CoAg [R-3m, #166] (alternating spin-up and spin-down (11-20) planes) was studied in PBEsol, where its mass per unit volume equals 10.17 g/cc and its avg. NN distance r_NN equals 2.616 Å.
Within HSE06, Ni2In [P-3m1, #164] (remark: doubtful: it includes the strain energy of another functional's geometry) is found to have a formation energy per atom of -0.1 eV/atom.